With DFT (PBEsol), we obtain for Bi<sub>5</sub>SbO<sub>8</sub>S (space group P1) a ΔE<sub>f</sub> of -1.14 eV/atom.
With DFT-LDA, we obtain for SnPdLuLi (space group F-43m) (remark: without LO-TO splitting) a maximum zone-center phonon frequency (no LO-TO splitting) of 350 cm⁻¹.
With OFR2, we obtain for rocksalt InSe an electronic density of states near the Fermi level (within about 0.2 eV) of 0.493 states/eV per atom and a Fermi velocity averaged over the Fermi surface of 8.379 10⁵ m/s.
With DFT-LDA, we obtain for Ti2SiC (space group P4/mmm) (-1% uniaxial strain along [100]) an electronic density of states near the Fermi level (within about 0.2 eV) of 0.206 states/eV per atom, a Fermi velocity averaged over the Fermi surface of 3.394 10⁵ m/s, a strain energy of 0.921 meV/atom and a uniaxial tensile stress (negative in compression) of -2.316 GPa.
With optB88-vdW, we obtain for ZrAu4Ag (space group C2/m) (remark: doubtful: it includes the strain energy of another functional's geometry) a ΔE<sub>f</sub> of -0.32 eV/atom.
With r²SCAN+rVV10, we obtain for Pt<sub>2</sub>NbS<sub>2</sub>Se<sub>4</sub> (space group P3m1) (remark: without LO-TO splitting) a maximum zone-center phonon frequency (no LO-TO splitting) of 345 cm⁻¹.
With MACE-MPA-0 (machine-learned potential), we obtain for Au<sub>7</sub>Fe (space group Fm-3m) (remark: not the ground state) a min. optical phonon freq. at Γ (imag. as negative) of 28.40 cm⁻¹.
Calculations on Zn<sub>2</sub>MgSeTe<sub>2</sub> (space group P3m1) with PET-OMat-S+D3(BJ) (machine-learned potential) yield a C<sub>44</sub> of 14.92 GPa, a Poisson's ratio ν<sub>H</sub> in the Hill approximation of 0.328, a polycrystalline longitudinal sound velocity of 3.785 km s⁻¹, a speed of sound (shear waves, polycrystal) of 1.916 km s⁻¹ and a θ<sub>D</sub> from elastic constants of 211.3 K.
With DFT (PBEsol), we obtain for Al<sub>2</sub>CuTi (space group P4/mmm) an electronic density of states near the Fermi level (within about 0.2 eV) of 0.460 states/eV per atom, a Fermi velocity averaged over the Fermi surface of 4.605 10⁵ m/s, a Hill-averaged shear modulus G<sub>H</sub> of 81.11 GPa, an E<sub>VRH</sub> of 200.4 GPa, a C<sub>11</sub> of 214.3 GPa and a C<sub>12</sub> of 78.59 GPa.
Calculations on TiTaWMo (space group Cmm2) with r2SCAN meta-GGA yield a room-temperature resistivity of 20.5 uOhm cm.
With HISS, we obtain for VTaN<sub>2</sub> (space group P31m) a mean atomic volume of 10.1 Å3/atom.
Calculations on ZnBa<sub>2</sub>NAs (space group P2<sub>1</sub>/m) with PET-OMat-S (machine-learned potential) yield a min. optical phonon freq. at Γ (imag. as negative) of 54.02 cm⁻¹, a Tr(κ<sub>L</sub>)/3 at 300 K of 1.869 W/(m·K) and an average lattice thermal conductivity of the isotopically pure crystal at 300 K of 1.879 W/(m·K).